| crystal | space group | case | theory | remark | result |
|---|---|---|---|---|---|
| Pa$_{3}$Ni$_{2}$B$_{2}$N$_{3}$ | I4/mmm | - | r²SCAN | - | ω$_{p}$,mid/ω$_{p}$,max (principal values) 1; α$_{sol}$ (flat surface) 48 %; visible light transmittance of a film 10 nm thick 32 %; plasmonic FOM (−Re ε/Im ε) at 633 nm 0.0066; reflectivity at 633 nm 51 %; polarised reflectance contrast ΔR at 633 nm 6 points |
| Ho3Pd2Ga9 | Immm | - | r²SCAN | - | ω$_{p}$,mid/ω$_{p}$,max (principal values) 0.87; α$_{sol}$ (flat surface) 40 %; visible light transmittance of a film 10 nm thick 14 %; plasmonic FOM (−Re ε/Im ε) at 633 nm 0.00; reflectivity at 633 nm 63 %; polarised reflectance contrast ΔR at 633 nm 8 points |
| V3Sn | Cmcm | - | r²SCAN | - | ω$_{p}$,mid/ω$_{p}$,max (principal values) 0.93; α$_{sol}$ (flat surface) 44 %; visible light transmittance of a film 200 nm thick 0.00 %; plasmonic FOM (−Re ε/Im ε) at 555 nm 0.00; reflectivity at 555 nm 53 %; polarised reflectance contrast ΔR at 555 nm 7 points |
| Zn$_{5}$Sr$_{2}$Si$_{3}$ | P4mm | - | r²SCAN | - | ω$_{p}$,mid/ω$_{p}$,max (principal values) 1; α$_{sol}$ (flat surface) 48 %; visible light transmittance of a film 200 nm thick 0.00 %; plasmonic FOM (−Re ε/Im ε) at 555 nm 0.00; reflectivity at 555 nm 47 %; polarised reflectance contrast ΔR at 555 nm 9 points |
| Cr$_{2}$Tb$_{2}$C$_{3}$ | C2/m | - | r²SCAN | - | ω$_{p}$,mid/ω$_{p}$,max (principal values) 0.58; α$_{sol}$ (flat surface) 53 %; visible light transmittance of a film 10 nm thick 34 %; plasmonic FOM (−Re ε/Im ε) at 633 nm 0.00; reflectivity at 633 nm 42 %; polarised reflectance contrast ΔR at 633 nm 9 points |
| Co$_{2}$Tb$_{3}$Ge$_{7}$ | Cmmm | - | r²SCAN | - | ω$_{p}$,mid/ω$_{p}$,max (principal values) 0.89; α$_{sol}$ (flat surface) 43 %; visible light transmittance of a film 10 nm thick 18 %; plasmonic FOM (−Re ε/Im ε) at 633 nm 0.00; reflectivity at 633 nm 54 %; polarised reflectance contrast ΔR at 633 nm 8 points |
| hafnium pentatelluride (HfTe$_{5}$) | Cmcm | wavelength: 633, thickness: 10 | r²SCAN | only rough, in a semimetal | ω$_{p}$,mid/ω$_{p}$,max (principal values) 0.99 |
| SnIn$_{2}$Ti$_{5}$ | I4/mmm | - | r²SCAN | - | ω$_{p}$,mid/ω$_{p}$,max (principal values) 1; α$_{sol}$ (flat surface) 44 %; visible light transmittance of a film 10 nm thick 25 %; plasmonic FOM (−Re ε/Im ε) at 633 nm 0.00; reflectivity at 633 nm 54 %; polarised reflectance contrast ΔR at 633 nm 1 points |
| NiFe$_{3}$N | Pm$\bar{3}$m | - | r²SCAN | - | ω$_{p}$,mid/ω$_{p}$,max (principal values) 1; α$_{sol}$ (flat surface) 47 %; visible light transmittance of a film 200 nm thick 0.00 %; plasmonic FOM (−Re ε/Im ε) at 555 nm 0.00; reflectivity at 555 nm 47 %; polarised reflectance contrast ΔR at 555 nm 0 points |
| Y4InTe3 | Cmmm | - | r2SCAN+rVV10 | - | ω$_{p}$,mid/ω$_{p}$,max (principal values) 0.99; α$_{sol}$ (flat surface) 58 %; visible light transmittance of a film 10 nm thick 46 %; plasmonic FOM (−Re ε/Im ε) at 633 nm 0.00; reflectivity at 633 nm 37 %; polarised reflectance contrast ΔR at 633 nm 4 points |
| AlTh | Cmcm | - | r²SCAN | - | ω$_{p}$,mid/ω$_{p}$,max (principal values) 0.64; α$_{sol}$ (flat surface) 38 %; visible light transmittance of a film 10 nm thick 15.9 %; plasmonic FOM (−Re ε/Im ε) at 555 nm 0.21; reflectivity at 555 nm 62 %; polarised reflectance contrast ΔR at 555 nm 2 points |
| RhZn6 | C2/c | - | r²SCAN | - | ω$_{p}$,mid/ω$_{p}$,max (principal values) 0.95; α$_{sol}$ (flat surface) 36 %; visible light transmittance of a film 10 nm thick 24 %; plasmonic FOM (−Re ε/Im ε) at 633 nm 0.11; reflectivity at 633 nm 54 %; polarised reflectance contrast ΔR at 633 nm 10 points |
| In$_{7}$Cu$_{10}$ | C2/m | - | r²SCAN | - | ω$_{p}$,mid/ω$_{p}$,max (principal values) 0.91; α$_{sol}$ (flat surface) 28 %; visible light transmittance of a film 200 nm thick 0.00 %; plasmonic FOM (−Re ε/Im ε) at 555 nm 0.51; reflectivity at 555 nm 66 %; polarised reflectance contrast ΔR at 555 nm 4 points |
| Ti2TaC3 | P-3m1 | - | r²SCAN | - | ω$_{p}$,mid/ω$_{p}$,max (principal values) 0.95; α$_{sol}$ (flat surface) 50 %; visible light transmittance of a film 10 nm thick 35 %; plasmonic FOM (−Re ε/Im ε) at 633 nm 0.00; reflectivity at 633 nm 35 %; polarised reflectance contrast ΔR at 633 nm 2 points |
| W$_{7}$Ta | P4/mmm | - | r²SCAN | - | ω$_{p}$,mid/ω$_{p}$,max (principal values) 1; α$_{sol}$ (flat surface) 38 %; visible light transmittance of a film 10 nm thick 20 %; plasmonic FOM (−Re ε/Im ε) at 633 nm 0.04; reflectivity at 633 nm 58 %; polarised reflectance contrast ΔR at 633 nm 1 points |
| Sm$_{3}$Ge$_{2}$Si$_{2}$ | Immm | - | r²SCAN | - | ω$_{p}$,mid/ω$_{p}$,max (principal values) 0.70; α$_{sol}$ (flat surface) 47 %; visible light transmittance of a film 10 nm thick 29 %; plasmonic FOM (−Re ε/Im ε) at 800 nm 0.00; reflectivity at 800 nm 55 %; polarised reflectance contrast ΔR at 800 nm 2 points |
| ordered Mg$_{1.5}$Hg$_{0.5}$Au | P4/mmm | - | r²SCAN | - | ω$_{p}$,mid/ω$_{p}$,max (principal values) 1; α$_{sol}$ (flat surface) 12 %; visible light transmittance of a film 10 nm thick 24 %; plasmonic FOM (−Re ε/Im ε) at 633 nm 2.85; reflectivity at 633 nm 89 %; polarised reflectance contrast ΔR at 633 nm 0 points |
| Ru$_{3}$Mo | P$\bar{6}$m2 | - | r²SCAN | - | ω$_{p}$,mid/ω$_{p}$,max (principal values) 1; α$_{sol}$ (flat surface) 28 %; visible light transmittance of a film 200 nm thick 0.00 %; plasmonic FOM (−Re ε/Im ε) at 555 nm 0.07; reflectivity at 555 nm 69 %; polarised reflectance contrast ΔR at 555 nm 4 points |
| Sn$_{7}$NiPr$_{3}$ | Amm2 | - | r²SCAN | - | ω$_{p}$,mid/ω$_{p}$,max (principal values) 0.89; α$_{sol}$ (flat surface) 37 %; visible light transmittance of a film 200 nm thick 0.00 %; plasmonic FOM (−Re ε/Im ε) at 555 nm 0.15; reflectivity at 555 nm 58 %; polarised reflectance contrast ΔR at 555 nm 4 points |
| La$_{2}$GeSi$_{2}$ | Cmcm | - | r²SCAN | - | ω$_{p}$,mid/ω$_{p}$,max (principal values) 0.97; α$_{sol}$ (flat surface) 45 %; visible light transmittance of a film 10 nm thick 26 %; plasmonic FOM (−Re ε/Im ε) at 800 nm 0.00; reflectivity at 800 nm 55 %; polarised reflectance contrast ΔR at 800 nm 3 points |
| Sn$_{3}$Sc$_{7}$N$_{2}$ | I4/mmm | - | r²SCAN | - | ω$_{p}$,mid/ω$_{p}$,max (principal values) 1; α$_{sol}$ (flat surface) 53 %; visible light transmittance of a film 200 nm thick 0.00 %; plasmonic FOM (−Re ε/Im ε) at 555 nm 0.00; reflectivity at 555 nm 44 %; polarised reflectance contrast ΔR at 555 nm 3 points |
| Ti3Te2 | I4/mmm | - | r2SCAN+rVV10 | - | ω$_{p}$,mid/ω$_{p}$,max (principal values) 0.99; α$_{sol}$ (flat surface) 54 %; visible light transmittance of a film 10 nm thick 31 %; plasmonic FOM (−Re ε/Im ε) at 633 nm 0.00; reflectivity at 633 nm 48 %; polarised reflectance contrast ΔR at 633 nm 14 points |
| PtSmGe$_{2}$ | Immm | - | r²SCAN | - | ω$_{p}$,mid/ω$_{p}$,max (principal values) 0.86; α$_{sol}$ (flat surface) 49 %; visible light transmittance of a film 10 nm thick 25 %; plasmonic FOM (−Re ε/Im ε) at 633 nm 0.00; reflectivity at 633 nm 49 %; polarised reflectance contrast ΔR at 633 nm 12 points |
| Sc$_{2}$S | P4/nmm | - | r²SCAN | - | ω$_{p}$,mid/ω$_{p}$,max (principal values) 1; α$_{sol}$ (flat surface) 47 %; visible light transmittance of a film 10 nm thick 49 %; plasmonic FOM (−Re ε/Im ε) at 633 nm 0.56; reflectivity at 633 nm 55 %; polarised reflectance contrast ΔR at 633 nm 17 points |
| GaCo$_{4}$Ge$_{3}$ | R3 | - | r²SCAN | - | ω$_{p}$,mid/ω$_{p}$,max (principal values) 0.96; α$_{sol}$ (flat surface) 49 %; visible light transmittance of a film 10 nm thick 21 %; plasmonic FOM (−Re ε/Im ε) at 633 nm 0.00; reflectivity at 633 nm 56 %; polarised reflectance contrast ΔR at 633 nm 0 points |
| ordered Hf$_{0.5}$Ti$_{2.5}$C$_{2}$ | C2/m | - | r²SCAN | - | ω$_{p}$,mid/ω$_{p}$,max (principal values) 0.67; α$_{sol}$ (flat surface) 49 %; visible light transmittance of a film 10 nm thick 31 %; plasmonic FOM (−Re ε/Im ε) at 633 nm 0.00; reflectivity at 633 nm 45 %; polarised reflectance contrast ΔR at 633 nm 11 points |
| CuMnSb$_{2}$ | P$\bar{3}$m1 | - | r²SCAN | - | ω$_{p}$,mid/ω$_{p}$,max (principal values) 1; α$_{sol}$ (flat surface) 33 %; visible light transmittance of a film 10 nm thick 19 %; plasmonic FOM (−Re ε/Im ε) at 633 nm 0.51; reflectivity at 633 nm 69 %; polarised reflectance contrast ΔR at 633 nm 6 points |
| Ga$_{4}$Mn | Im$\bar{3}$m | - | r²SCAN | - | ω$_{p}$,mid/ω$_{p}$,max (principal values) 1; α$_{sol}$ (flat surface) 49 %; visible light transmittance of a film 10 nm thick 16 %; plasmonic FOM (−Re ε/Im ε) at 250 nm 0.57; reflectivity at 250 nm 56 %; polarised reflectance contrast ΔR at 250 nm 0 points |
| Ga$_{9}$Co$_{3}$Tm$_{2}$ | Cmcm | - | r²SCAN | - | ω$_{p}$,mid/ω$_{p}$,max (principal values) 0.96; α$_{sol}$ (flat surface) 47 %; visible light transmittance of a film 10 nm thick 17 %; plasmonic FOM (−Re ε/Im ε) at 633 nm 0.00; reflectivity at 633 nm 54 %; polarised reflectance contrast ΔR at 633 nm 7 points |
| ZnNd$_{2}$Si$_{3}$ | P6/mmm | - | r²SCAN | - | ω$_{p}$,mid/ω$_{p}$,max (principal values) 1; α$_{sol}$ (flat surface) 43 %; visible light transmittance of a film 10 nm thick 25 %; plasmonic FOM (−Re ε/Im ε) at 300 nm 0.147; reflectivity at 300 nm 47 %; polarised reflectance contrast ΔR at 300 nm 19 points |
| Hf$_{4}$ScN$_{4}$ | I4/m | - | r²SCAN | - | ω$_{p}$,mid/ω$_{p}$,max (principal values) 0.82; α$_{sol}$ (flat surface) 37 %; visible light transmittance of a film 200 nm thick 0.00 %; plasmonic FOM (−Re ε/Im ε) at 555 nm 0.63; reflectivity at 555 nm 65 %; polarised reflectance contrast ΔR at 555 nm 11 points |
| Nb$_{6}$HgTe$_{8}$ | P$\bar{3}$ | - | r2SCAN+rVV10 | - | ω$_{p}$,mid/ω$_{p}$,max (principal values) 0.18; α$_{sol}$ (flat surface) 55 %; visible light transmittance of a film 10 nm thick 28 %; plasmonic FOM (−Re ε/Im ε) at 633 nm 0.00; reflectivity at 633 nm 50 %; polarised reflectance contrast ΔR at 633 nm 2 points |